First-principles data

## ScOCl (space group Pmmn), sheet, 3 layers
r2SCAN+rVV10 results
remark: doubtful
hole mass (harmonic mean over directions): 0.776 m_e

## SrNiAl2 (space group R-3m), Ga substituting for Al, 1 in 16
DFT-PBEsol results
density of states within about 0.4 eV of the Fermi level: 0.675 states/eV per atom

## tetragonal PtAg$_8$ (space group I4/mmm, #139), (001) facet, 6.0-Å-thick slab
DFT-PBEsol results
surface energy: 1.2 J/m2

## cubic molybdenum(IV) oxide (space group Fm-3m, #225), (311) facet, 8.9-Å-thick slab
DFT-HSE06 results
largest spin moment on one atom: 1.442 μB

## orthorhombic Cs$_2$Ca$_2$H$_2$Cl$_3$F (space group Fmmm, #69)
DFT-HSE06 results
remark: doubtful: the cell and its end members may not have kept one structure
energy of mixing from CsCaHF2 and CsCaHCl2 in the P4/mmm structure: 25.26 meV/atom

## tetragonal Nb$_4$FeP (space group P4/mcc, #124)
r2SCAN+SOC results
density of states within about 0.4 eV of the Fermi level: 0.880 states/eV per atom

## CrPd4 (space group I4/m), (110) surface, 12.9 Å film
DFT-PBEsol results
remark: not the ground state
density of states within about 0.2 eV of the Fermi level: 1.200 states/eV per atom
spin polarisation near the Fermi level: 62.81 %
largest spin moment on one atom: 2.931 μB

## trigonal ordered Sn$_{0.5}$Ge$_{0.5}$S$_{0.5}$Se$_{1.5}$ (space group P3m1, #156), neutral Ge-on-Sn antisite ($\mathrm{Ge_{Sn}}$) (next to 3 S and 3 Se), relative to the pure elements, supercell of 36 atoms
r2SCAN+rVV10 results
remark: doubtful: it includes the strain energy of another functional's geometry
formation energy: 0.9 eV

## rhombohedral Nb$_2$V$_2$C$_3$ (space group R3m, #160), W at the Nb position ($\mathrm{W_{Nb}}$) (6-fold site), 1 out of 8
DFT-PBEsol results
substitution energy: 1.0 eV

## tetragonal Sc$_4$AgZn (space group P4/mmm, #123)
r2SCAN+rVV10 results
density of states within about 0.2 eV of the Fermi level: 1.468 states/eV per atom

## rhombohedral BaPtGa$_2$ (space group R-3m, #166), (11-20) facet, 6.4-Å-thick slab
DFT-PBEsol results
work function: 3.4 eV

## orthorhombic ordered In$_{0.25}$Al$_{0.75}$N (space group Cmmm, #65), Sc at the In position ($\mathrm{Sc_{In}}$), 1 out of 4
DFT-HSE06 results
calculated widest gap near the Fermi level: 4.450 eV
calculated gap between filled and empty levels: 4.450 eV

## rhombohedral Mo$_3$N$_2$ (space group R-3m, #166), (10-11) facet, 9.8-Å-thick slab
DFT-PBEsol results
work function: 4.6 eV

## orthorhombic lead(IV) oxide (space group Pnma, #62), Cd at the Pb position ($\mathrm{Cd_{Pb}}$), 6.25% Cd-doped
DFT-r2SCAN results
density of states within about 0.4 eV of the Fermi level: 0.684 states/eV per atom

## monoclinic Pt$_3$TeS$_2$Se$_3$ (space group Cm, #8)
DFT-r2SCAN results
remark: doubtful: it includes the strain energy of another functional's geometry
formation energy: -0.4 eV/atom

## hexagonal Zr$_5$Pb$_3$ (space group P6$_3$/mcm, #193)
DFT-r2SCAN results
density of states within about 0.4 eV of the Fermi level: 0.655 states/eV per atom

## Y2Ni3B6 (space group Cmmm), (010) surface, 8.6 Å film
DFT-PBEsol results
surface energy: 3.0 J/m2

## Hf4Te5S3 (space group Cm)
HISS results
remark: doubtful: it includes the strain energy of another functional's geometry
energy of mixing from HfS2 and HfTe2 in the P-3m1 structure: 23.37 meV/atom

## tetragonal Cd$_2$HgSSe$_2$ (space group I-4m2, #119), (100) facet, 8.5-Å-thick slab
DFT-r2SCAN results
ionization potential: 5.8 eV

## rhombohedral Ir$_2$Ni$_3$ (space group R-3m, #166)
DFT-r2SCAN results
lattice constant a: 2.633 Å
lattice constant c: 31.05 Å
density: 14.98 g/cm³
mean distance to the nearest neighbour: 2.543 Å
shortest distance between two atoms: 2.468 Å

## TiPdCuIn (space group F-43m), (110) surface, 8.9 Å film
DFT (LDA) results
density of states within about 0.2 eV of the Fermi level: 0.835 states/eV per atom

## monoclinic Pd$_2$AgSn$_8$ (space group C2/m, #12), (100) facet, 8.2-Å-thick slab
DFT-PBEsol results
surface energy: 0.7 J/m2

## RaI4 (space group P-1), Te substituting for I (site 2 of 4), 1 in 24
DFT-r2SCAN results
remark: doubtful: the cells may differ in a second way, such as a distortion that only some of them made, so their differences needn't come from the stated change
calculated widest gap near the Fermi level: 0.999 eV
calculated gap between filled and empty levels: 0.999 eV

## NbW2S3Se3 (space group P3m1)
r2SCAN+SOC results
density of states within about 0.4 eV of the Fermi level: 0.258 states/eV per atom

## orthorhombic Mn$_6$Co$_5$Ga (space group Cmmm, #65), (010) facet, 12.0-Å-thick slab
PET-OMat-S (machine-learned potential) results
surface energy: 2.3 J/m2

## WB2 (space group R-3m), (11-20) surface, 6.0 Å film
PET-OMat-S (machine-learned potential) results
surface energy: 2.9 J/m2

## trigonal BaV$_2$CoO$_8$ (space group P-3, #147)
DFT-PBEsol results
remark: doubtful
volume: 14 Å³/atom

## monoclinic Cd$_2$Sn$_2$Bi$_3$Sb (space group C2, #5)
PET-MAD-S 1.6 (machine-learned potential) results
volume: 37 Å³/atom

## hexagonal Ti$_3$Ni$_3$GeSi$_2$ (space group P-62m, #189), (10-10) facet, 10.5-Å-thick slab
DFT-HSE06 results
density of states within about 0.2 eV of the Fermi level: 0.340 states/eV per atom

## Rb2WF4Cl2 (space group C2/m), (010) surface, 6.2 Å film
DFT-r2SCAN results
mean distance to the nearest neighbour: 2.245 Å
distance between the film's outermost nuclei: 4.828 Å
shortest distance between two atoms: 1.858 Å

## trigonal AgCu$_3$Al$_2$ (space group P3m1, #156)
PET-OMAD-S (machine-learned potential) results
elastic constant C44: 38.44 GPa
Poisson's ratio (Hill average): 0.344
longitudinal speed of sound in a polycrystal: 4.980 km/s
transverse speed of sound in a polycrystal: 2.426 km/s
elastic Debye temperature: 340.2 K

## orthorhombic Sr$_5$Pb$_3$F (space group Fmmm, #69), As at the Pb position ($\mathrm{As_{Pb}}$) (9-fold site), 1 out of 12
DFT-r2SCAN results
lattice constant a: 12.27 Å
lattice constant b: 12.25 Å
lattice constant c: 15.90 Å
mean distance from the doped site to its 9 nearest neighbours: 3.370 Å
change in volume per atom: -1.601 %